First-principles data

Formula; Symmetry; Case; Theory; Remark; Surface formation energy [J m⁻²]
Zr2Co2Al; Immm; (010) surface, 15.6 Å film; HISS; doubtful: it includes the strain energy of another functional's geometry; 2.23